Calculated properties

We ran r²SCAN on Re₅RuN₂ (space group #26) and found that its G is 213 GPa and its E is 545 GPa.